## amorphous oxide with a metal composition of In:Ga:Zn = 5:1:6, O atom (neighbours Zn at 1.95 Å (which has 4 O), In at 2.04 Å (5 O), In at 2.09 Å (6 O)), defect-free, quenched sample 4, 1 eV broadening, energy scale calibrated to ZnO's measured peak
LAK with a full core hole on r2SCAN geometries results
remark: such values missed their lab check; a learned potential made the glass
rising-edge energy at 0.25 Mb in the O K-edge absorption spectrum: 531.39 eV
centroid energy of the O K-edge absorption spectrum between 528 and 548 eV: 538.27 eV
1st peak energy in O K-XANES (of 4 peaks): 533.1 eV
O K-edge XAS peak position (peak 2 of 4): 535.2 eV
position of the 3rd of 4 oxygen K-edge X-ray absorption peaks: 537.9 eV
energy of the 4th of 4 peaks in the oxygen K-edge X-ray absorption spectrum: 546.0 eV